With HSE06 on r2SCAN geometries, we obtain for a Zn atom (bonded to 4 O; 2.63 Å from the defect) at interstitial H (charge +1; as a hydroxyl; nearest metals Zn at 2.3 Å, Zn at 2.4 Å, Zn at 2.6 Å, Zn at 2.6 Å and Zn at 2.6 Å) in indium zinc oxide (amorphous, 1 In per 2 Zn) (remark: such values missed their lab check; a learned potential made the glass) a C_Q(⁶⁷Zn) of 21.0 MHz.

Calculations on a Zn atom (bonded to 5 O; 3.19 Å from the defect) at an O vacancy with one H 2.9 Å away (charge -1; as H on metal; the missing O was bonded to 3 Ga; the metals nearest to the vacant site are Ga at 1.6 Å, Ga at 1.6 Å, Ga at 2.1 Å, Ga at 3.4 Å and Ga at 3.4 Å) in gallium zinc oxide (amorphous, 5 Ga per 1 Zn) with LAK on r2SCAN geometries (remark: such values missed their lab check; a learned potential made the glass; metals trap two of the electrons) yield a C_Q(⁶⁷Zn) of 17.7 MHz.

Calculations on a Zn atom (bonded to 4 O; 3.87 Å from the defect) at interstitial H (charge -1; as a hydroxyl; nearest metals Zn at 2.6 Å, Zn at 2.7 Å, In at 2.7 Å, Ga at 3.0 Å and Zn at 3.2 Å) in a-InGaZnO (In:Ga:Zn = 2:1:2) with r²SCAN (remark: such values missed their lab check; a learned potential made the glass; it may ionize in a larger cell; metals trap two of the electrons, and in HSE06 such forms are almost never as stable as charge +1; includes a lasting rearrangement of the glass) yield a C_Q(⁶⁷Zn) of -20.9 MHz and an EFG asymmetry parameter η of 0.58.

Calculations on a Zn atom (bonded to 4 O; 3.74 Å from the defect) at an O vacancy (charge 0; the missing O was bonded to 2 Ga and 2 Zn; nearest metals Zn at 1.6 Å, Zn at 1.6 Å, Ga at 1.9 Å, Ga at 2.5 Å and Ga at 3.5 Å) in gallium zinc oxide (amorphous, 2 Ga per 1 Zn) with HSE06 on r2SCAN geometries (remark: such values missed their lab check; a learned potential made the glass) yield a C_Q(⁶⁷Zn) of 13.7 MHz.

Calculations on a Zn atom (bonded to 4 O; 3.90 Å from the defect) at interstitial H (charge +1; as a hydroxyl; nearest metals Zn at 2.3 Å, Zn at 2.5 Å, Zn at 2.5 Å, Zn at 2.6 Å and Zn at 2.7 Å) in amorphous Ga-Zn oxide (Ga:Zn = 1:5) with HSE06 on r2SCAN geometries (remark: such values missed their lab check; a learned potential made the glass) yield a C_Q(⁶⁷Zn) of 23.6 MHz.

Calculations on a Zn atom (bonded to 4 O; 3.66 Å from the defect) at an O vacancy holding one H (charge +1; as H on metal; the missing O was bonded to 3 In and 1 Zn; nearest metals In at 2.0 Å, Zn at 2.3 Å, In at 2.4 Å, In at 2.5 Å and Zn at 2.8 Å) in a-InGaZnO (In:Ga:Zn = 2:1:3) with HSE06 on r2SCAN geometries (remark: such values missed their lab check; a learned potential made the glass) yield a C_Q(⁶⁷Zn) of -18.5 MHz.

Calculations on a Zn atom (bonded to 4 O; 3.90 Å from the defect) at an O vacancy holding two H (charge 0; as two H on metals; the missing O was bonded to 4 In; nearest metals In at 1.7 Å, In at 2.4 Å, In at 2.4 Å, In at 2.8 Å and Zn at 3.7 Å) in indium zinc oxide (amorphous, 2 In per 1 Zn) with LAK on r2SCAN geometries (remark: such values missed their lab check; a learned potential made the glass; includes a lasting rearrangement of the glass) yield a C_Q(⁶⁷Zn) of -14.3 MHz.

With HSE06 on r2SCAN geometries, we obtain for a Zn atom (bonded to 4 O at 1.96 to 2.03 Å) in amorphous In-Zn oxide (In:Zn = 1:5) (defect-free, quenched sample 5) (remark: such values missed their lab check; a learned potential made the glass; the sign means little, as η is near 1) a C_Q(⁶⁷Zn) of 7.4 MHz.

Calculations on a Zn atom (bonded to 5 O; 2.69 Å from the defect) at an O vacancy (charge 0; the missing O was bonded to 2 Ga and 1 Zn; nearest metals Ga at 1.2 Å, Ga at 1.7 Å, Zn at 2.7 Å, Ga at 3.1 Å and Zn at 3.3 Å) in gallium zinc oxide (amorphous, 1 Ga per 1 Zn) with LAK on r2SCAN geometries (remark: such values missed their lab check; a learned potential made the glass) yield a C_Q(⁶⁷Zn) of -30.0 MHz.

With HSE06 on r2SCAN geometries, we obtain for a Zn atom (bonded to 5 O; to 4 O without the defect; 3.97 Å from the defect) at an O vacancy (charge 0; the missing O was bonded to 1 In, 1 Ga and 1 Zn; nearest metals Ga at 1.6 Å, Zn at 1.8 Å, In at 2.5 Å, Zn at 3.2 Å and Ga at 3.3 Å) in a-InGaZnO (In:Ga:Zn = 1:2:1) (remark: such values missed their lab check; a learned potential made the glass) a C_Q(⁶⁷Zn) of -21.4 MHz.

Calculations on a Zn atom (bonded to 4 O; 3.16 Å from the defect) at an O vacancy holding two H (charge 0; as two H on metals; the missing O was bonded to 4 Zn; nearest metals Zn at 1.8 Å, Zn at 2.1 Å, Zn at 2.4 Å, Zn at 2.8 Å and Ga at 3.4 Å) in a-InGaZnO (In:Ga:Zn = 1:3:6) with LAK on r2SCAN geometries (remark: such values missed their lab check; a learned potential made the glass) yield a C_Q(⁶⁷Zn) of 31.5 MHz.

With HSE06 on r2SCAN geometries, we obtain for a Zn atom (bonded to 4 O at 1.90 to 2.03 Å) (the higher in coupling of 2 such) in indium zinc oxide (amorphous, 1 In per 1 Zn) (defect-free, melt-quenched sample 5) (remark: such values missed their lab check; a learned potential made the glass) a C_Q(⁶⁷Zn) of 23.7 MHz.